| compound | symmetry | system | method | remark | energy of H2's fragments side by side in the try's functional [eV] |
|---|---|---|---|---|---|
| Cs$_{4}$AuCl$_{3}$ | P4/mmm | (104) surface | r²SCAN+rVV10 | on (104), next to Au | -0.42 |